Simulation summary

An O atom (bonded to 2 In and 1 Ga; 3.61 Å from the defect) at interstitial H (charge -1; as H on metal; nearest metals Ga at 1.8 Å, In at 1.8 Å, In at 2.9 Å, Ga at 3.0 Å and Ga at 3.3 Å) in a-In-Ga-O (cation ratio In:Ga = 2:1) was studied in r²SCAN (remark: not checked against measurements; a learned potential made the glass; usually not the lowest form at this charge; without the cell's charged background, about 0.2 eV higher per unit of positive charge; with the core hole its sign may differ), where its initial-state O 1s binding energy relative to the average for oxygen in the defect-free film equals -0.51 eV and its initial-state O 1s core-level binding energy shift relative to the same atom in the defect-free structure equals 0.01 eV.